Calculated properties

When orthorhombic Al$_5$Sb$_3$Te$_3$ in No. 25 is calculated with AM05, the electron effective mass is 0.20 m₀.
We ran r2SCAN on tetragonal Ga$_2$MgSe$_4$ in No. 121 and found that its electron effective mass is 0.17 m₀.
We ran HISS on rhombohedral B$_5$P$_2$As$_2$Sb in No. 160 and found that its electron effective mass is 0.29 m₀.
We ran r2SCAN on tetragonal MgCaCs$_2$P$_2$ in No. 115 and found that its electron effective mass is 0.34 m₀.
When triclinic Cs$_6$B$_2$AsP$_3$ in No. 1 is calculated with r2SCAN (remark: doubtful: two programs disagree under PBEsol), the electron effective mass is 0.64 m₀.
We ran r2SCAN+rVV10 on ZnAl4As4S in R3m and found that its electron effective mass is 0.34 m₀.
We ran r2SCAN on tetragonal MgLaAsO in No. 129 and found that its electron effective mass is 0.43 m₀.
When tetragonal BiCr$_2$AgBr$_8$ in No. 97 is calculated with PBEsol (remark: not the ground state), the electron effective mass is 0.83 m₀.